Simulation summary

Task: estimate the r²SCAN ΔSCF on r²SCAN+rVV10 geometries result for an N atom (in C6H14N; bonded to 2 C, and to Ge of the surface) of the adsorbed product of the step Ge-H* + SiH3(NiPr2) → Ge-NiPr2* + SiH4 on 2×1-reconstructed Ge(100) slab with both atoms of every dimer singly H-terminated (adsorbed at an areal density of 0.78/nm²) (remark: not checked against measurements; the product may have lower forms).
Answer: N 1s photoelectron binding-energy shift ΔE_b, taking N bonded to 2 C and Si in gaseous SiH₃(NiPr₂) as zero -1.58 eV, ground-state (initial-state) contribution to the N 1s CLS relative to N bonded to 2 C and Si in gas-phase SiH₃(NiPr₂) 0.56 eV and ΔE_FS for N 1s relative to N bonded to 2 C and Si in gaseous SiH₃(NiPr₂) -2.14 eV